First-principles data

Q: What does GGA-PBEsol give for the (100) facet of tetragonal InIr2Hf (I4/mmm) (8.6 Å film)?
A: The workfunction is 4.36 eV.

Task: estimate the LDA result for the (010) facet of orthorhombic IrWO4 (Cmmm) (6.7 Å film).
Answer: workfunction 5.35 eV